First-principles data

Calculations on the scandium–tungsten complex (Sc_Hf–W_Hf) in HfZrO4 in Pc (polar orthorhombic phase, Hf and Zr in alternate (001) planes, charge 0, spin 1/2, about C1 symmetry, nucleus: W with 7 O at 1.94 to 2.23 Å, part of the defect and with the most spin) with HSE06 (remark: transition-metal guests' couplings missed their lab check; much of the isotropic part may be the PAW potential's error; the PAW potential made test molecules' isotropic parts too large; the orbital term is left out, and may be large; the isotropic part lacks core polarization; in a test radical the isotropic part was over 25% off the all-electron value) yield a principal ¹⁸³W hyperfine value (smallest in size) of -125 MHz, a principal ¹⁸³W hyperfine value (middle in size) of -158 MHz and a principal ¹⁸³W hyperfine value (largest in size) of -248 MHz.